Formula  Space group  Case  Method  Remark  Result
AlH2(iPr-amd) adsorbed on Al-terminated θ-CuAl2(001)  -  iPr-amd: N,N'-diisopropylacetamidinate  optB88-vdW//rev-vdW-DF2  the same calculation in rev-vdW-DF2 missed its lab check on binding energies  harmonic free energy of adsorption at 10 Pa (200 °C) -0.23 eV; harmonic free energy of adsorption at 10 Pa (300 °C) 0.13 eV
hydroxylated cubic bixbyite Y<sub>2</sub>O<sub>3</sub>(111) (3.1 bridging OH/nm²)  -  surface Y atom (bonded to 5 O, and to O of the adsorbate; 1.5 Å below the adsorbate-free surface's top heavy atom) beside reacted EtOH (split into C2H5O (on Y) and H (on O)), coverage 0.52 per nm²  r2SCAN+rVV10  other products may be lower  shortest bond length Y-O 2.18 Å; longest bond length Y-O 2.49 Å; bond length Y-O (to the adsorbate) 2.19 Å
the reaction HCOOH* → HCOO* + H* on Ru(0001) precovered with 1.9 chd per nm²  -  1.59 nm² cell, chd: 1,3-cyclohexadiene  rev-vdW-DF2  this method missed its lab check on clean surfaces' barriers; the clean surface's cell may differ in width  energy of the transition state less that on the clean surface, both relative to the gas -0.11 eV
unsupported (001) nanosheet comprising 6 cationic layers of antipolar Pbca-Hf<sub>0.5</sub>Zr<sub>0.5</sub>O<sub>2</sub>  -  indexed on a 10.0 × 5.2 × 5.1 Å cell, Hf and Zr in alternate planes, bare, doped with 1 Si for Hf per 53 Å² cell, dopants in the second cation layer  r2SCAN+rVV10  not checked against measurements; the k-mesh can miss a band edge  ionisation energy (face near the dopants) 7.79 eV; ionisation energy (far face) 6.79 eV; electron affinity (face near the dopants) 4.08 eV; electron affinity (far face) 3.09 eV; calculated band gap (counting any surface states) 3.70 eV
GaN/SiO<sub>2</sub> heterostructure formed on the polar surfaces of GaN  -  N atom (bonded to 3 Ga at 1.87 to 1.94 Å and 1 Ge at 2.03 Å; bonded to the added Ge; 1.6 Å into the GaN from the interface at the Ga face (0001) of GaN) at a Ga dangling bond (backed by three N) with Ge in place of the Ga (charge 0; 0.4 Å into the GaN from the interface at the Ga face (0001) of GaN) in a stack  PBEsol ΔSCF on HSE06 geometries  atoms' shifts narrowly missed their lab check; one small model of the interface  core-level N 1s binding-energy shift (relative to the same atom without the defect) -0.06 eV; initial-state part of the N 1s shift (relative to the same atom without the defect) 0.09 eV; final-state (screening) part of the N 1s shift (relative to the same atom without the defect) -0.15 eV
Os<sub>2</sub>Al<sub>3</sub>  I4/mmm, No. 139  freestanding 1.32 nm (110) film, 6 atomic layers, 300 K, current along [1-10]  PBEsol on rescaled r2SCAN geometries  not checked against measurements  ballistic conductance per width 9.42 G₀/nm; ballistic conductance per cross-sectional area 0.554 ×10¹⁵ S/m²; ratio to the bulk's ballistic conductance per area 0.957; ratio to the bulk's conductivity (at the same constant relaxation time) 0.547
Al<sub>7</sub>BN<sub>8</sub>  Cm, No. 8  interstitial K (K<sub>i</sub>), an ordered alloy, with the pure elements as reservoirs  HSE06  a lower state may be missing; the guest may have taken a host atom's site; not checked against measurements  formation energy with Fermi level at valence band top (charge 0) 6.65 eV
a regular O atom (as a self-trapping site) near the interface of amorphous HfO2 on amorphous InGaZn4O7  -  3.6 Å into the amorphous HfO2 from interface 2, at a site bonded to 3 Hf, Fermi level at the VBM of amorphous InGaZn4O7  HISS  one site in one model; not checked against measurements  formation energy from the neutral site as built (charge +1) -1.51 eV; formation energy from the neutral site as built (charge 0) 0.01 eV
fluorinated m-HfO<sub>2</sub>(001) with 7.6 bridging F/nm²  -  intact adsorbed O3, coverage 0.95 per nm²  r2SCAN on r2SCAN+rVV10 geometries  one of several forms of this termination; the surface is metastable, as it has a lower form  shift of the vacuum level by the adsorbate (relative to the adsorbate-free surface) -0.37 eV
wurtzite AlN  P63mc  Sr on Al's site, charge +1, spin 1, about Cs symmetry, nucleus: Al with 4 N at 1.87 to 1.90 Å, 4.51 Å from the atom with the most spin, mean of 2 alike  HSE06  the isotropic part lacks core polarization  isotropic ²⁷Al hyperfine coupling a 1.85 MHz; axial ²⁷Al hyperfine coupling b (A∥ = a + 2b) 0.80 MHz
inward diffusion of O at the N-terminated ε-TaN(10-11) surface  -  the most weakly bound atom of an adsorbed layer of 4.8 O atoms/nm² (4 per cell), with the others left on the surface, from its most stable site on the surface to that up to 2.15 Å deep  BEEF-vdW on rescaled rev-vdW-DF2 geometries  not checked against measurements; the saddle leads to a state with a displaced host atom; the saddle leads to a state with another adatom moved  overall barrier (without zero-point energy) 3.02 eV
H-terminated Si(001)-(2×1) stepped surface whose SB step edges are not rebonded  -  reaction SnH4(g) + H* → SnH3* + H2(g) (exchange with a surface group; the molecule's Sn atom gives one of its own H atoms to the leaving group, and takes the surface's) at a surface Si atom at a step's edge, 4.73 nm² cell  r2SCAN+rVV10  -  length of the new Sn-Si bond in the product 2.59 Å; length of the new Sn-H bond in the product 1.71 Å
wurtzite GaN  P63mc  As on N's site next to Mn on Ga's site, charge -1, spin 5/2, about C3v symmetry, nucleus: N with 4 Ga at 1.96 to 1.99 Å, 2.68 Å from the atom with the most spin  DD-PBE0 on HSE06 geometries  -  isotropic ¹⁴N hyperfine coupling a 5.44 MHz; axial ¹⁴N hyperfine coupling b (A∥ = a + 2b) 0.39 MHz; quadrupole coupling eQVzz/h of ¹⁴N 0.11 MHz; net spin on the atom (in its Voronoi cell) 0.046 electrons
beta-Ga2O3  C2/m  Hf on Ga's site next to Li on Ga's site, charge +1, spin 1, on the Ga site with 4 O at a mean 1.84 Å and the Ga site with 6 O at a mean 2.00 Å, about C1 symmetry, nucleus: Hf with 6 O at 2.02 to 2.15 Å, part of the defect, 4.85 Å from the atom with the most spin  DD-PBE0 on HSE06 geometries  the isotropic part lacks core polarization  isotropic ¹⁷⁷Hf hyperfine coupling a -0.01 MHz; axial ¹⁷⁷Hf hyperfine coupling b (A∥ = a + 2b) 0.02 MHz
single Ni atom inserted into an organosilicate glass network (SiCOH) with a 2:3 ratio of methyl groups to Si atoms  -  charge +1, mean over cells  HSE06 on r2SCAN geometries  not checked against measurements; the glass is a bond-switching model  barrier to migrate 10 Å from its lowest site 0.81 eV
gas-phase reaction Hf(CH3)2Cp2 + SiH(NH2)3 → HfH(CH3)2Cp + Si(NH2)3(cyclo[CHCHCHCHCH])  -  second reactant: a molecular model of a hydride on nitride; surface modeled: silicon nitride  ωB97X-D3(BJ)  another of the model's groups binds in the highest saddle, which may lie too low  activation entropy at 298 K and 1 bar (from separated reactants, singlet path) -211.4 J/(mol K); zero-point contribution to the activation enthalpy (from separated reactants, singlet path) 8.5 kJ/mol
amorphous multicomponent oxide with In, Ga and Zn cations in a mole ratio of 3:1:1  -  O atom (bonded to 2 In, 1 Ga and 1 Zn; to 1 In, 1 Ga and 1 Zn without the defect; 2.96 Å from the defect) at an O vacancy holding two H (charge +2; as one H on metal and a hydroxyl; the missing O was bonded to 4 In; nearest metals In at 2.1 Å, In at 2.5 Å, In at 2.6 Å, In at 3.1 Å and In at 3.7 Å)  LAK on r2SCAN geometries  such values missed their lab check; a learned potential made the glass; the sign means little, as η is near 1  quadrupole coupling C_Q of ¹⁷O -2.46 MHz
single Pd-for-Ti substitution 3.1 Å under the mixed Si–Ti termination of TiSi(210)  -  axes b < c < a  rev-vdW-DF2  this method missed its lab check on pure metals  substitution energy (Pd taken from solid Pd, Ti returned to solid Ti) 1.58 eV; segregation energy (from the like site 5.1 Å deep, negative if this site is favored) -0.15 eV
reaction TiF<sub>4</sub>* → TiF<sub>3</sub>* + F* on Al-terminated Al<sub>3</sub>Ti(110) precovered with 7.1 CH<sub>3</sub> per nm²  -  1.4 nm² cell  harmonic transition-state theory on RPBE//rev-vdW-DF2  the layer has a lower arrangement that the search missed; counts from the reactant's rearranged layer; the top may be too high, as its layer is in a higher form than the reactant's; the search may have missed a lower arrangement of the layer; the layer is metastable; may be too fast, as any rise to the separated fragments isn't counted  log10 of the reaction probability per collision from the gas (300 °C, if the layer doesn't block it) -19.1
the gas-phase ligand exchange Ru(acac)2(CO)2 + BH3 → RuH(acac)(CO)2 + BH2OC(CH3)(CHC(CH3)(O))  -  acac: acetylacetonate  transition-state theory with Eckart tunneling on ωB97M-V//ωB97X-D3(BJ) (ωB97X-V for some structures)  not checked against measurements; overstated, as the saddle lies below the reactants  log10 of the rate constant in cm³ molecule⁻¹ s⁻¹ (100 °C, high-pressure limit) -11.8; log10 of the rate constant in cm³ molecule⁻¹ s⁻¹ (200 °C, high-pressure limit) -12.2; log10 of the rate constant in cm³ molecule⁻¹ s⁻¹ (300 °C, high-pressure limit) -12.4; log10 of the rate constant in cm³ molecule⁻¹ s⁻¹ (400 °C, high-pressure limit) -12.5
4H-SiC  P63mc  O on C's site next to Sc on Si's site, on the hexagonal site of C and the quasi-cubic site of Si, net spin 0 μB at charge +1 and 1 μB at charge 0  HISS + one-dimensional multiphonon theory with HSE06 coupling  the carrier changes its orbital on the way; such values missed their lab check badly, and real capture can be far faster  direct multiphonon capture cross-section at 300 K (hole capture at charge 0) 4.7e-23 cm²
fivefold site on the (01-12) surface of GaF<sub>3</sub>  -  ligand transfer F* + B(CH3)3 → CH3* + BF(CH3)2, which hands CH3 to a top Ga atom (originally bonded to 5 F), 2.01 nm² cell  RPBE//r2SCAN+rVV10  not checked against measurements  adsorption energy before reaction (negative if bound) 0.27 eV; reaction energy (from the separated reactants to the separated products) 0.02 eV; reaction energy (from the separated reactants to the adsorbed products, before desorption) -0.19 eV; desorption energy of the gaseous product 0.21 eV
α-AlF<sub>3</sub>(11-20)  -  ligand transfer F* + Hhfac → hfac* + HF, which hands hfac to a top Al atom (originally bonded to 5 F), 1.39 nm² cell  rev-vdW-DF2//r2SCAN+rVV10  r2SCAN+rVV10 missed its lab check on barriers  activation barrier (from the adsorbed state) 1.35 eV; transition-state energy (relative to the separated reactants) -0.16 eV; reverse barrier (from the adsorbed products) 0.41 eV
H_i defect in amorphous In-Ti oxide, cation ratio In:Ti = 5:1  -  155-atom sample no. 1, Fermi level at the conduction band minimum, against ½H2  DD-PBE0  a learned potential made the glass; not checked against measurements; includes a lasting rearrangement of the glass  formation energy at the most stable site (charge -1, as a hydroxyl beside two trapped electrons) -0.73 eV
OH-terminated α-Al<sub>2</sub>O<sub>3</sub>(0001) with a bridging-OH coverage of 15.3 per nm²  -  reaction O-H* + O-AlEt2* → (O)2AlEt* + C2H6 (later ligand exchange; following O-H* + AlEt3 → O-AlEt2* + C2H6; the grafted Al is bonded to one O and one OH of the surface), 1.37 nm² cell  ωB97M-V//r2SCAN+rVV10  not checked against measurements  reaction energy (to the separated products, at the best site found) -1.66 eV
rearranged clean β-Si<sub>3</sub>N<sub>4</sub>(0001) + 4.7 adsorbed HF per nm²  -  1.50 nm² cell  rev-vdW-DF2//r2SCAN+rVV10  a rebuilt layer, which a real surface needn't reach  shift of the vacuum level from the unmodified surface (against the potential deep in the slab) -0.27 eV
amorphous In-Zn oxide (In:Zn = 2:1)  -  In atom (with a share of the trapped electrons; neighbours O at 2.18, 2.21, 2.24 and 2.31 Å; nearest metal In at 2.81 Å; 2.14 Å from the defect) at an O vacancy holding one H (charge -1; as H on metal; the missing O was bonded to 3 In and 1 Zn; nearest metals In at 1.9 Å, In at 2.1 Å, In at 2.6 Å, Zn at 2.7 Å and In at 2.9 Å)  LAK on r2SCAN geometries  such values missed their lab check, which had only other elements; a learned potential made the glass; it may ionize in a larger cell; metals trap two of the electrons, and in HSE06 such forms are almost never as stable as charge +1; the sign means little, as η is near 1  quadrupole coupling C_Q of ¹¹⁵In -122 MHz; field-gradient asymmetry η 0.81
InAl<sub>3</sub>P<sub>4</sub>  P-43m, No. 215  interstitial H (H<sub>i</sub>), an ordered alloy, with the pure elements as reservoirs  HSE06  a lower state may be missing; not checked against measurements  formation energy with Fermi level in mid gap 1.30 eV; most stable charge with Fermi level in mid gap 1 e; formation energy with Fermi level at valence band top (charge +1) 0.10 eV; formation energy with Fermi level at valence band top (charge -1) 2.80 eV
gaseous ZrH(iPr)3  -  name: hydridotriisopropylzirconium  G0W0@ωB97X-D3(BJ)//ωB97X-D3(BJ)  not checked against measurements  binding energy of occupied level 7 (counted from the highest, with levels of like energy grouped) 13.6 eV; binding energy of occupied level 8 (counted from the highest, with levels of like energy grouped) 13.9 eV; binding energy of occupied level 9 (counted from the highest, with levels of like energy grouped) 14.2 eV; binding energy of occupied level 10 (counted from the highest, with levels of like energy grouped) 14.7 eV; binding energy of occupied level 11 (counted from the highest, with levels of like energy grouped) 15.4 eV; binding energy of occupied level 12 (counted from the highest, with levels of like energy grouped) 15.7 eV
W  Im-3m, No. 229  periodically ordered alloy containing 1 Te_W per 16 W lattice sites, neutral W15Te cell of symmetry Pm-3m, in tension along [100], other stresses relaxed  r²SCAN  -  true tensile stress (at 1% tensile strain) 3.16 GPa; true tensile stress (at 2.5% tensile strain) 7.42 GPa; true tensile stress (at 5% tensile strain) 13.4 GPa; true tensile stress (at 7.5% tensile strain) 18.5 GPa; true tensile stress (at 10% tensile strain) 22.2 GPa; true tensile stress (at 12.5% tensile strain) 24.2 GPa
amorphous InGaO_x (In/Ga = 1/1)  -  Ga atom (bonded to 4 O at 1.85 to 1.89 Å) (the lower in coupling of 2 such), defect-free, quenched sample 5  r²SCAN  such values missed their lab check; a learned potential made the glass  quadrupole coupling C_Q of ⁷¹Ga -9.8 MHz; field-gradient asymmetry η 0.27
dipolar dissociation (DD) channel e⁻ + Sn(O<sub>2</sub>CH)<sub>2</sub> → [O<sub>2</sub>CH]⁻ + [Sn(O<sub>2</sub>CH)]⁺ + e⁻ (gas phase)  -  -  CCSD(T)//ωB97X-D3(BJ)  not checked against measurements  thermochemical threshold energy at 0 K 7.72 eV